First-principles data

Cl_O in amorphous In-Ga-Zn-O (In:Ga:Zn = 1:3:2), charge +1, as a chloride ion, with Cl bonded to Ga at 2.27 Å, In at 2.60 Å, In at 2.87 Å by r²SCAN (remark: a learned potential made the glass) -> wavenumber of the highest harmonic normal mode of the defect in a frozen host 336 1/cm, q_Bader of that Cl -0.62 e
bare, distorted (100) surface of cubic TaN, C atom (bonded to 3 H and Si; one of 3 alike) of intact adsorbed SiMe3(OMe), θ = 0.65 nm⁻² by r2SCAN on r2SCAN+rVV10 geometries (remark: the thin slab distorts; the surface is metastable, as it has a lower form; at best metastable, as a reacted form is lower; a charge-transfer final state, so the main line may lie higher) -> Bader charge on C in the core-hole state, including the charge of the hole -1.50 e, extra electrons in the adsorbate's Bader volumes with the core hole relative to the ground state (overestimate of charge transfer) 0.71
Ti [P6₃/mmc], freestanding (101̄1) thin film (t = 0.45 nm), 4 atomic layers thick, outermost Ti layer on each side 0.37 Å from the subsurface layer before relaxation by RPBE on rescaled r2SCAN geometries (remark: this method missed its lab check on elements' work functions) -> work function 3.78 eV
Nb [Im-3m], H-O pair (interstitial H and interstitial O), 108-site supercell, 2.59 Å apart, sharing 2 host neighbours, H beside 4 Nb, O beside 6 Nb by PBEsol on rescaled r2SCAN geometries (remark: not checked against measurements) -> binding energy Eb (positive values indicate an attractive interaction) -0.073 eV
InGaZnO₄ in a low-density amorphous state at 4.75 g/cm³, O atom (of a hydroxyl; neighbours Ga at 1.87 Å (which has 4 O), In at 2.21 Å (6 O); H at 0.964 Å; 0.96 Å from the defect) at interstitial H (charge +1; as a hydroxyl; nearest metals Ga at 2.4 Å, In at 2.7 Å, Ga at 3.3 Å, Zn at 3.5 Å and Ga at 3.7 Å), 1 eV broadening, energies calibrated against the measured ZnO peak by r2SCAN with a full core hole (remark: such values missed their lab check; a learned potential made the glass) -> O K-edge absorption onset at a cross section of 0.25 Mb 533.77 eV, O K-edge XAS centroid (528–548 eV) 539.25 eV, X-ray absorption peak energy Ep (O K edge, 1st of 2 peaks) 535.8 eV, position of the 2nd of 2 oxygen K-edge absorption peaks 540.5 eV
MoP [P-6m2], Be migration by the vacancy mechanism, on P's site, paired with a vacancy of P by PBEsol on r2SCAN geometries (remark: not checked against measurements; activation energies built on it missed their lab check) -> migration energy in the (001) plane 2.03 eV, upper-bound activation energy for migration in three dimensions 4.78 eV, E_saddle,max (solute hops) − E_min (solute–vacancy pair) 0.99 eV
Si-terminated HfSi(210) (lattice constants b < c < a) with adsorbed SiCl₃F by optB88-vdW//rev-vdW-DF2 (remark: the same calculation in rev-vdW-DF2 missed its lab check on binding energies) -> adsorption Gibbs free energy ΔG_ads(T, p) at T = 200 °C and p = 10 Pa, harmonic approximation 0.54 eV, adsorption Gibbs free energy ΔG_ads(T, p) at T = 300 °C and p = 10 Pa, harmonic approximation 0.78 eV, adsorption Gibbs free energy ΔG_ads(T, p) at T = 400 °C and p = 10 Pa, harmonic approximation 1.02 eV
SiH₂I₂ adsorbed on the silicon-terminated (112) face of tetragonal WSi₂ already covered with 8.0 chlorine atoms per square nanometer, 1.24 nm² surface supercell by optB88-vdW//rev-vdW-DF2 (remark: the same calculation in rev-vdW-DF2 missed its lab check on clean surfaces; the surface itself rearranges; the layer rearranges into a lower form than its reference; the layer has a lower arrangement that the search missed; may include a further rebuilding of the surface) -> adsorption energy (negative values indicate binding) -0.59 eV, coverage-induced change in adsorption energy from the clean surface (positive if weaker) 0.12 eV
gas-phase dissociation SnCl3(hfac)⁻ → SnCl3 + hfac⁻, hfac: hexafluoroacetylacetonato by ωB97M-V//ωB97X-D3(BJ) (remark: not checked against measurements) -> E_diss at 0 K 1.89 eV
amorphous GeSe2, reaction Ge-Se + H2S → Ge-SH + H-Se of one molecule with one Ge-Se bond, at one 2.36 Å bond picked as typical, with the attacked Ge bonded to 4 Se, and the leaving Se to 2 Ge at an angle of 102° to the bond by transition-state theory on r2SCAN+rVV10 (remark: not checked against measurements; a learned potential made the glass; no tunnelling or back reaction) -> log10 of the pre-exponential factor in s⁻¹ at 900 °C, including the zero-point contribution 12.4
4H-SiC, B–Be defect pair (BC–BeSi), 4H polytype, charge -2, spin 1/2, on the hexagonal site of Si and the quasi-cubic site of C, about Cs symmetry, nucleus: B with 3 Si at 1.91 Å and 1 Be at 2.12 Å, part of the defect and with the most spin by r2SCAN on HSE06 geometries (remark: in a test radical the isotropic part was over 25% off the all-electron value) -> ¹¹B Fermi contact term A_iso 98.5 MHz, ¹¹B anisotropic hyperfine constant b (A∥ = a + 2b) 31.9 MHz
MgO [Fm3̄m], N–N defect pair (NO–NO), C2v-symmetric defect, net charge +4 by PBEsol at r2SCAN's lattice -> length of the defect's N-N bond 1.143 Å
pristine copper (111) substrate, O atom (bonded to C and Si, and to Cu of the surface) of intact adsorbed Si(OEt)4, θ = 0.67 nm⁻² by r2SCAN ΔSCF on r2SCAN+rVV10 geometries (remark: its lab check passed, but had no case like this) -> BE(O 1s) relative to the Fermi edge with single-line experimental calibration 532.69 eV
gas-phase dissociative ionization e⁻ + Ti(OtBu)4 → Ti(OtBu)3⁺ + OtBu + 2 e⁻ by r2SCAN-D4//ωB97X-D3(BJ) (remark: not checked against measurements) -> thermodynamic energy threshold E_thr at 0 K 10.23 eV
wurtzite GaN, Li–Si defect pair (LiGa–SiGa), charge 0, spin 1/2, about Cs symmetry, nucleus: Ga with 4 N at 1.95 Å, 4.37 Å from the atom with the most spin, mean of 2 alike by PBEsol on HSE06 geometries -> ⁶⁹Ga quadrupolar coupling constant CQ 2.37 MHz, spin density integrated over the atom's Voronoi cell 0.001 electrons
amorphous In-Ga-Zn oxide (In:Ga:Zn = 2:1:3), O atom (bonded to 2 In and 1 Ga; 2.83 Å from the defect) at an O vacancy holding one H (charge -1; as H on metal; the missing O was bonded to 2 In and 2 Zn; nearest metals In at 1.4 Å, In at 2.3 Å, Zn at 2.4 Å, Zn at 3.1 Å and Zn at 3.1 Å) by r²SCAN (remark: not checked against measurements; a learned potential made the glass; it may ionize in a larger cell; metals trap two of the electrons, and in HSE06 such forms are almost never as stable as charge +1; without the cell's charged background, about 0.2 eV higher per unit of positive charge; with the core hole its sign may differ) -> O 1s binding energy shift in the initial-state approximation, relative to the O mean in the pristine film -0.24 eV, ΔEB(O 1s, initial state) with respect to the same site in the defect-free cell -0.04 eV
an N vacancy near the interface of SiO2 on the polar faces of GaN, 0.7 Å into the GaN from interface 2, the N face, (000-1), of GaN against SiO2, total charge +1, reaction: among the atoms of the N vacancy + H2, a step that breaks Ga-H and Si-H and forms Ga-H and Si-H by HSE (remark: one path at one site in one model; the products have a lower arrangement; not checked against measurements) -> reaction energy 0.45 eV
pristine tungsten (110) substrate, Ga atom (in C2H6Ga; bonded to 2 C, and to 4 W of the surface) of the adsorbed product of the step GaMe3 → GaMe2* + Me*, θ = 0.88 nm⁻² by RPBE ΔSCF on r2SCAN+rVV10 geometries (remark: its lab check passed, but had no case like this; its calibration, in a metal, may not carry over; the product may have lower forms) -> BE(Ga 2p3/2) relative to the Fermi edge with single-line experimental calibration 1116.10 eV
gaseous Sc(MeCp)2Cl by ωB97X-D3(BJ) -> dipole moment μ 2.97 D
freestanding (001)-oriented ZrO₂ thin film 6 cation layers thick, cut from the ferroelectric orthorhombic Pca2_1 phase, c-polar, 1×2 cell, 2 OH⁻ on the +P face and 2 H⁺ on the −P face, 1 Ta-for-Zr and 1 N-for-O per 53 Å² cell, dopants in the surface cation layer at the +P end by one-shot HSE06 on r2SCAN+rVV10 orbitals and geometries (remark: the same calculation in r2SCAN+rVV10 missed its lab check; includes a lasting rearrangement of the host) -> segregation energy from the film center, negative if favorable -1.128 eV per Ta
amorphous InZnO_x (In/Zn = 2/1), O atom (neighbours Zn at 1.92 Å (which has 4 O), In at 2.05 Å (5 O), In at 2.07 Å (6 O); 3.07 Å from the defect) at interstitial H (charge -1; as H on metal; nearest metals In at 1.8 Å, In at 2.0 Å, Zn at 2.9 Å, Zn at 3.1 Å and In at 3.4 Å) by LAK ΔSCF on r2SCAN geometries (remark: not checked against measurements; a learned potential made the glass; usually not the lowest form at this charge; without the cell's charged background, about 0.2 eV higher per unit of positive charge) -> O 1s core-level binding energy shift relative to the O average in the defect-free film -0.56 eV
reaction chd* → cyclo[CH₂CHCHCHCHCH]* + H* on Mo(110) precovered with 1.7 C₆H₆ per nm², 1.75 nm² cell, chd: 1,3-cyclohexadiene by optB88-vdW//rev-vdW-DF2 (remark: the same calculation in rev-vdW-DF2 missed its lab check on clean surfaces' barriers) -> activation energy (Ea) relative to the adsorbed reactant state 0.19 eV
baddeleyite-type HfO₂, Al–S defect pair (AlHf–SO), charge 0, spin 1/2, on the O site with 3 Hf at a mean 2.08 Å, about C1 symmetry, nucleus: Hf with 7 O at 2.08 to 2.24 Å and 1 S at 3.02 Å, 3.02 Å from the atom with the most spin by HSE (remark: this charge is never the stable one) -> spin density integrated over the atom's Voronoi cell -0.008 electrons, l = 1 component of the spin population in the atom's PAW sphere -0.001 electrons, atomic d spin population ρd (PAW sphere) -0.008 electrons
cobalt interstitial in amorphous Al₂SiO₅, averaged over cells with only the lowest-energy site of each counted by r²SCAN (remark: not checked against measurements; a learned potential made the glass; charge or spin leaves the guest in some cells; inside a band) -> triple donor level (+2/+3) above Ev -0.48 eV
Cl on O's site in amorphous In-Ga-Zn oxide (In:Ga:Zn = 10:1:1), at an O site originally bonded to Ga at 1.86 Å, Ga at 1.87 Å, Zn at 1.97 Å, Fermi level at the conduction band minimum, against ½Cl2 and ½O2 by DD-PBE0 (remark: a learned potential made the glass; not checked against measurements; one site in one model) -> formation energy in charge state +1 0.95 eV
amorphous InZnO_x (In/Zn = 1/5), O atom (neighbours Zn at 2.00 Å (which has 4 O), Zn at 2.00 Å (3 O), Zn at 2.14 Å (4 O), In at 2.22 Å (6 O); 3.25 Å from the defect) at an O vacancy (charge 0; the missing O was bonded to 4 Zn; nearest metals Zn at 1.6 Å, Zn at 1.8 Å, Zn at 1.8 Å, Zn at 2.2 Å and Zn at 2.7 Å), 1 eV broadening, energies calibrated against the measured ZnO peak by LAK with a full core hole on r2SCAN geometries (remark: such values missed their lab check; a learned potential made the glass; it may ionize in a larger cell) -> O K-edge absorption onset at a cross section of 0.25 Mb 531.38 eV, O K-edge XAS centroid (528–548 eV) 538.36 eV, X-ray absorption peak energy Ep (O K edge, 1st of 3 peaks) 533.9 eV, position of the 2nd of 3 oxygen K-edge absorption peaks 537.2 eV, O K-edge absorption peak energy (3rd of 3 peaks) 541.9 eV
rock salt AlN with In on 4.17% of the cation sites and La on 4.17% of the cation sites, stress-free, one quasi-random Al44In2La2N48 cell by r2SCAN+rVV10 (remark: this method missed its lab check) -> energy referenced to the wurtzite polymorph 441.1 meV per formula unit
amorphous InGaO_x (In/Ga = 3/1), In atom (bonded to 6 O at 2.11 to 2.28 Å), non-defective cell, melt-quench realization 5 by r2SCAN with semicore states (remark: such values missed their lab check, which had only other elements; a learned potential made the glass; the sign means little, as η is near 1) -> ¹¹⁵In quadrupolar coupling constant C_Q -192 MHz
interstitial H in the SiO₂/Ge(001) interface region, bonded to 2 Ge (charge +1) or 1 Ge (charge -1), 7.2 Å into Ge from interface 2 by HSE (remark: one site in one model; this method missed its lab check) -> thermodynamic transition level ε(+1/-1) relative to the Ge valence band maximum 0.36 eV, distance of the (+1/-1) trap level below EC of Ge 0.30 eV, trap energy ET − EV for the +1/-1 transition, with respect to the a-SiO₂ valence band 4.11 eV, thermodynamic transition level (+1/-1), energy below the conduction band minimum of amorphous SiO₂ 3.36 eV
H/Si(100)-(2×1) at 1 ML coverage (one H on each dimerized Si), band of the C-C stretch of CH2 bonded to C and Si (mixed with the C-C stretch of CH3 bonded to C; rock of CH3 bonded to C; the lower in wavenumber of 2 such; one mode per cell) at the reacting site after the step Si-H* + Si(nPr)Cl3 → Si-Si(nPr)Cl2* + HCl, 1.2 nm² supercell by rev-vdW-DF2 (remark: not checked against measurements; the product may have lower forms) -> per-cell infrared absorption intensity for light polarized normal to the surface 0.4 km/mol
amorphous In-Ga-Zn oxide (In:Ga:Zn = 2:1:1), O atom (bonded to 3 In and 1 Ga; 3.32 Å from the defect) at an O vacancy holding one H (charge -1; as H on metal; the missing O was bonded to 1 In, 1 Ga and 1 Zn; nearest metals Ga at 1.5 Å, In at 1.9 Å, Zn at 2.4 Å, Ga at 3.4 Å and Ga at 3.6 Å) by r²SCAN (remark: not checked against measurements; a learned potential made the glass; it may ionize in a larger cell; metals trap two of the electrons, and in HSE06 such forms are almost never as stable as charge +1; without the cell's charged background, about 0.2 eV higher per unit of positive charge; with the core hole its sign may differ) -> O 1s binding energy shift in the initial-state approximation, relative to the O mean in the pristine film -0.18 eV, ΔEB(O 1s, initial state) with respect to the same site in the defect-free cell -0.23 eV
polar orthorhombic (Pca21) Hf₀.₅Zr₀.₅O₂ with Y on 6.25% of the cation sites and Ta on 6.25% of the cation sites, (001) epitaxial film, biaxial strain of -2%, alloy modelled by one Hf₁₄Zr₁₄Y₂Ta₂O₆₄ SQS, spatially uniform switching via a tetragonal structure by r2SCAN+rVV10 -> mean distance moved by the anions relative to the cations 0.596 Å, Z* of an anion averaged over its travel -2.04 e